When the (001) surface of LiCrGe2O6 (C2/c) (10.2 Å film) is calculated with HISS, the E_vac − E_CBM is 4.00 eV.
We ran rev-vdW-DF2 on a two-dimensional (2D) nanosheet of SbSeO (C2) (2L) and found that its E_vac − E_CBM is 3.98 eV.
When a (11-20)-oriented surface of HgZn4S3Te2 (R3m) (8.1 Å thick layer) is calculated with HSE06, the E_vac − E_CBM is 3.72 eV.
We ran TASK on a (11-20)-oriented surface of LaCuS2 (P3m1) (8.1 Å thick layer) and found that its E_vac − E_CBM is 1.45 eV.
When a (110)-oriented surface of SrSbS2I (P21/m) (8.4 Å thick layer) is calculated with SOGGA, the E_vac − E_CBM is 3.86 eV.
When the (100) surface of BaSiTe3 (P-1) (16.9 Å film) is calculated with PBEsol+D3(BJ), the E_vac − E_CBM is 3.50 eV.
When a (010)-oriented surface of Ga5PAs3Sb (Imm2) (4.0 Å thick layer) is calculated with SCAN+rVV10, the E_vac − E_CBM is 3.82 eV.
When a sheet of SiTe (Cmc21) (3 layers) is calculated with rVV10, the E_vac − E_CBM is 4.36 eV.
We ran LDA on a (10-10)-oriented surface of CdGa2HfO6 (P-3m1) (8.9 Å thick layer) and found that its E_vac − E_CBM is 4.63 eV.
We ran r²SCAN+SOC on a (010)-oriented surface of InGaP2 (Cm) (10.0 Å thick layer) and found that its E_vac − E_CBM is 4.13 eV.
When a (010)-oriented surface of strontium disulfide (SrS2) (C2/c) (6.7 Å thick layer) is calculated with r²SCAN+rVV10, the E_vac − E_CBM is 2.62 eV.
We ran HSEsol on a (010)-oriented surface of monoclinic La2MnNiO6 (10.8 Å thick layer) and found that its E_vac − E_CBM is 4.10 eV.
We ran PBEsol on a (11-20) slab of RbScS2 (roughly 10 Å in thickness, outermost Rb sites occupied by Cs) and found that its E_vac − E_CBM is 2.41 eV.
We ran PBEsol+D3 on a (100)-oriented surface of Al3B2As5 (Imm2) (3.7 Å thick layer) and found that its E_vac − E_CBM is 3.87 eV.
We ran HSEsol on the (001) surface of cotunnite-type MnF2 (Pnma) (10.3 Å film) (remark: not the ground state) and found that its E_vac − E_CBM is 3.24 eV.
When the (0001) surface of Na3Bi (P-3c1) (14.4 Å film) is calculated with HSE06, the E_vac − E_CBM is 2.61 eV.